tetragonal La5PtAg4 (P4/mmm, #123)
functional: DFT (r2SCAN)
interband ε2 (0.5 eV): 57
interband ε2 (0.75 eV): 27
interband ε2 (1 eV): 20
interband ε2 (1.25 eV): 15
interband ε2 (1.5 eV): 14
interband ε2 (2 eV): 12

tetragonal SrCoIrB2 (I-4m2, #119)
functional: DFT (r2SCAN)
interband ε2 (0.5 eV): 56
interband ε2 (0.75 eV): 25
interband ε2 (1 eV): 21
interband ε2 (1.25 eV): 14
interband ε2 (1.5 eV): 10
interband ε2 (2 eV): 14

tetragonal NdNiSb2 (P4/nmm, #129)
functional: DFT (r2SCAN)
interband ε2 (0.5 eV): 95
interband ε2 (0.75 eV): 50
interband ε2 (1 eV): 31
interband ε2 (1.25 eV): 23
interband ε2 (1.5 eV): 14
interband ε2 (2 eV): 10

HfNbSi2P2 (P4mm)
functional: DFT (r2SCAN)
interband ε2 (3 eV): 25
interband ε2 (5 eV): 16

orthorhombic Y2Pt3Si5 (Ibam, #72)
functional: DFT (r2SCAN)
interband ε2 (3 eV): 16
interband ε2 (5 eV): 9.4

hexagonal ZrOsGe (P-62m, #189)
functional: DFT (r2SCAN)
interband ε2 (0.5 eV): 22
interband ε2 (0.75 eV): 35
interband ε2 (1 eV): 22
interband ε2 (1.25 eV): 21
interband ε2 (1.5 eV): 18
interband ε2 (2 eV): 18

Sr2GaSn2 (C2/m)
functional: DFT (r2SCAN)
interband ε2 (0.5 eV): 37
interband ε2 (0.75 eV): 25
interband ε2 (1 eV): 18
interband ε2 (1.25 eV): 16
interband ε2 (1.5 eV): 19
interband ε2 (2 eV): 19

orthorhombic RbPdH2 (Cmcm, #63)
functional: DFT (r2SCAN)
interband ε2 (3 eV): 1.7
interband ε2 (5 eV): 1.8

orthorhombic V5Si (Cmmm, #65)
functional: DFT (r2SCAN)
interband ε2 (3 eV): 26
interband ε2 (5 eV): 8.9

monoclinic La3Rh2Sn4 (C2/m, #12)
functional: DFT (r2SCAN)
interband ε2 (3 eV): 12
interband ε2 (5 eV): 8.4

tetragonal Ca2Pd4AgGa3 (P-4m2, #115)
functional: DFT (r2SCAN)
interband ε2 (3 eV): 6.9
interband ε2 (5 eV): 5.0

Y3AuN (Pm-3m)
functional: DFT (r2SCAN)
interband ε2 (3 eV): 8.3
interband ε2 (5 eV): 6.1

La2Rh4InGe3 (P-4m2)
functional: DFT (r2SCAN)
interband ε2 (3 eV): 12
interband ε2 (5 eV): 8.4

orthorhombic Ti3NbIn2 (Cmmm, #65)
functional: DFT (r2SCAN)
interband ε2 (0.5 eV): 54
interband ε2 (0.75 eV): 45
interband ε2 (1 eV): 33
interband ε2 (1.25 eV): 36
interband ε2 (1.5 eV): 34
interband ε2 (2 eV): 25

orthorhombic Ba2Pt3 (Cmce, #64)
functional: DFT (r2SCAN)
interband ε2 (0.5 eV): 24
interband ε2 (0.75 eV): 19
interband ε2 (1 eV): 16
interband ε2 (1.25 eV): 17
interband ε2 (1.5 eV): 19
interband ε2 (2 eV): 13

rhombohedral Na2BaCd2Sn2 (R-3m, #166)
functional: DFT (r2SCAN)
interband ε2 (3 eV): 16
interband ε2 (5 eV): 4.6

cubic La12Ir6In (Im-3, #204)
functional: DFT (r2SCAN)
interband ε2 (3 eV): 12
interband ε2 (5 eV): 7.6

La2AgAuGe2 (P3m1)
functional: DFT (r2SCAN)
interband ε2 (3 eV): 12
interband ε2 (5 eV): 8.5

rhombohedral Ca4Pt2Ag (R-3m, #166)
functional: DFT (r2SCAN)
interband ε2 (3 eV): 6.1
interband ε2 (5 eV): 4.8

Tm3Ru (Pnma)
functional: DFT (r2SCAN)
interband ε2 (0.5 eV): 70
interband ε2 (0.75 eV): 49
interband ε2 (1 eV): 37
interband ε2 (1.25 eV): 28
interband ε2 (1.5 eV): 20
interband ε2 (2 eV): 20

tetragonal Pt6AlGe (P4/mmm, #123)
functional: DFT (r2SCAN)
interband ε2 (0.5 eV): 11
interband ε2 (0.75 eV): 15
interband ε2 (1 eV): 18
interband ε2 (1.25 eV): 28
interband ε2 (1.5 eV): 32
interband ε2 (2 eV): 40

Ni5AlP (P4/mmm)
functional: DFT (r2SCAN)
interband ε2 (3 eV): 10
interband ε2 (5 eV): 6.7

full-Heusler Ni2MnSn
functional: DFT (r2SCAN)
interband ε2 (3 eV): 13
interband ε2 (5 eV): 6.7

rhombohedral BaPd12Ge6 (R-3m, #166)
functional: DFT (r2SCAN)
interband ε2 (3 eV): 9.3
interband ε2 (5 eV): 6.6